Calculated properties

Within r2SCAN meta-GGA, ScRhZn2 (I4/mmm) is found to have a Drude plasma frequency of 5.41 eV, a Fermi velocity v_F (rms) of 7.54 ×10⁵ m/s, a ρ_0λ product of 12.9 ×10⁻¹⁶ Ω m², a lowest plasma frequency ω_p of 4.45 eV, a maximum plasma frequency of 5.83 eV and a resistivity–mean free path product along the best axis of 11.3 ×10⁻¹⁶ Ω m².

Within r2SCAN meta-GGA, ordered V2Ga2.5Al0.5 (P4/m, #83) is found to have a bulk elastic modulus of 122 GPa.

Within r2SCAN meta-GGA, La2IrAuC (P4/mmm, #123) (remark: metallic, and in good metals electrons carry most of the heat) is found to have a Pugh ratio (K/G) of 2.52, a compressional wave velocity of 4.05 km s⁻¹, a v_t of 2.06 km s⁻¹, an average sound velocity of 2.31 km s⁻¹, a Debye temperature θ_D of 244 K and a minimum lattice thermal conductivity of 0.57 W/m·K.

Mg2Co5P3 (Cmc2_1, #36) was studied in r2SCAN meta-GGA, where its net spin moment equals 0.00 μ_B/atom.

Within r2SCAN meta-GGA, Yb7Ni4InGe12 (P4/m, #83) is found to have a per-atom electron population of the occupied In(5s) states of 0.9, an In 5s-band center vs. E_F (occupied states) of -5.80 eV, a per-atom electron population of the occupied In(5p) states of 1.9, an In 5p-band center vs. E_F (occupied states) of -2.70 eV, a per-atom electron population of the occupied Ge(4s) states of 1.3 and a Ge 4s-band center vs. E_F (occupied states) of -8.70 eV.

Within r2SCAN meta-GGA, Ca2MgPd3Sn4 (P-4m2, #115) is found to have a Mg NQCC (absolute value) of 1.18 MHz and a highest-frequency Mg NQR line of 0.355 MHz.

Ta6NiAl2 (P-62m, #189) was studied in r2SCAN meta-GGA, where its ħω_p (intraband, unscreened) equals 3.18 eV, its smallest principal Drude plasma energy ħω_p equals 1.62 eV, its energy of the lowest-lying plasmon equals 20.14 eV, its solar-weighted absorptance of an optically thick sample equals 43 %, its luminous transmittance of a 10 nm thick film equals 18 % and its hyperbolic bandwidth equals 0.00 eV.

NbRhAl (P6_3/mmc, #194) was studied in r2SCAN meta-GGA, where its mean Nb Bader volume equals 14.7 Å^3, its mean Rh Bader volume equals 22.9 Å^3 and its mean Al Bader volume equals 8.0 Å^3.

Within r2SCAN meta-GGA, Pu2C3 (I-43d, #220) is found to have a Drude plasma frequency of 0.81 eV, a Fermi velocity v_F (rms) of 0.94 ×10⁵ m/s and a ρ_0λ product of 77.4 ×10⁻¹⁶ Ω m².

Sr3NiInO6 (C2/c, #15) was studied in r²SCAN+U, where its In NQCC (absolute value) equals 222 MHz and its highest-frequency In NQR line equals 36.9 MHz.

Within r2SCAN meta-GGA, AgPdO(PO4) (P-1) is found to have a hole effective mass at 19 degrees from the crystallographic a direction of 4.4 mₑ, a m* of holes at 19° from the normal to (001) of 5.8 mₑ and a hole effective mass m_h* at 14° from [010] of 11 mₑ.

Within r²SCAN+rVV10 shifted to the HSE06 gap, Sr3Te2Se (Immm, #71) is found to have a refractive index in the long-wavelength limit of 2.28, an ion-clamped dielectric constant of 5.22, a refractive index n (λ = 589 nm) of 2.43, a birefringence in the long-wavelength limit of 0.004, a double refraction for 589 nm light of 0.005 and a direct optical absorption onset E_onset at 1 μm⁻¹ of 3.21 eV.

CuAl2-type Mn2B was studied in r2SCAN meta-GGA, where its electric field gradient V_zz at Mn equals 2.29 ×10²¹ V/m², its Mn quadrupolar asymmetry parameter η_Q equals 0.56, its Mn NQCC (absolute value) equals 18.2 MHz, its highest-frequency Mn NQR line equals 5.19 MHz, its electric field gradient V_zz at B equals 0.92 ×10²¹ V/m² and its B quadrupolar asymmetry parameter η_Q equals 0.38.

Zn3InAlSe6 (R3) was studied in HSE06 hybrid DFT, where its computed E_g^dir equals 2.35 eV and its bandgap calculated with spin–orbit coupling (SOC) equals 2.27 eV.

Fe10O11F9 (P1, #1) was studied in r²SCAN+U shifted to the HSE06 gap, where its n(589 nm) at 36° from the b axis equals 1.89, its refractive index n at 39° from [100] (λ = 589 nm) equals 2.15 and its principal refractive index at 589 nm (axis inclined 16° to c) equals 2.19.

Within r²SCAN+rVV10 shifted to the HSE06 gap, BiCdO2Br (P2_1/m, #11) is found to have a direct optical absorption onset E_onset at 1 μm⁻¹ of 3.91 eV, a computed absorption onset relative to the band gap of 0.25 eV, a direct optical absorption onset E_onset at 10 μm⁻¹ of 4.41 eV, a direct absorption coefficient at 589 nm of 0.00 per μm and an ideal solar cell efficiency for a 0.5 μm thick absorber with direct absorption only of 0.1 %.